When GaV4Te4Se4 (F-43m) is calculated with DFT (r2SCAN), the electron density of states mass is 2.2 m_e, the effective density of conduction states at 300 K is 8.1e+19 per cm³, the distance to the next conduction band of its spin is 0.00 eV, the distance to the conduction bottom of the other spin is 0.10 eV, the hole mass is 2.3 m_e and the hole density of states mass is 3.9 m_e. We ran DFT (r2SCAN) on Fe6AlSn (P4/mmm) and found that its absorption of a small sphere in water (400 to 700 nm) is 18 μm²/μm³ and its absorption of a small sphere in water (700 to 1350 nm) is 6.4 μm²/μm³.